First-principles data

Q: What does PET-OMAD-S (machine-learned potential) give for GaAl3PN3 (Pm)?
A: The formation energy from the elements is -0.91 eV per atom.

Task: estimate the MACE-MPA-0 (machine-learned potential) result for Y₃ScO₆ (R3̄).
Answer: formation energy from the elements -3.71 eV per atom

Q: What does MACE-MPA-0 (machine-learned potential) give for HfZnNiAl (P6₃mc)?
A: The formation energy from the elements is -0.45 eV per atom.

Task: estimate the DFT-r2SCAN result for KNaCu2Te2 (P-3m1).
Answer: formation energy from the elements -0.66 eV per atom

Task: estimate the SevenNet-l3i5 (machine-learned potential) result for ZrTi₃C₄ (I4/mmm).
Answer: formation energy from the elements -0.84 eV per atom

Task: estimate the DFT-r2SCAN result for MgScS2 (R-3m).
Answer: formation energy from the elements -1.84 eV per atom

Q: What does PBEsol+D3 give for RbKAgAs (P21/m)?
A: The formation energy from the elements is -0.33 eV per atom.

Q: What does vdW-DF2 give for Sc3Rh3Ge2Si (P-62m) (remark: doubtful: it includes the strain energy of another functional's geometry)?
A: The formation energy from the elements is -0.84 eV per atom.